## BaSc2Te4O12 (space group P-1), -2.4% uniaxial strain along [100]
DFT-HSE06 results
onset of strong absorption (10 per μm): 5.100 eV
reflectance at 589 nm: 10.30 %
refractive index at 589 nm: 1.945
extinction coefficient at 589 nm: 0.000
refractive index at 193 nm: 2.432
extinction coefficient at 193 nm: 0.838

## LiNbOsSn (space group F-43m)
RPA@r²SCAN results
remark: doubtful: it includes the strain energy of another functional's geometry
formation energy: -0.4 eV/atom

## V2W2Mo3 (space group C2/m, monoclinic), ε_biax = -1.5% in the (001) plane
DFT-PBEsol results
volume: 15 Å³/atom

## CoPt3 (space group P4/nmm, tetragonal), constrained to the CoMn3 lattice
r²SCAN+rVV10 results
density of states within about 0.2 eV of the Fermi level: 0.899 states/eV per atom
spin polarisation near the Fermi level: -1.65 %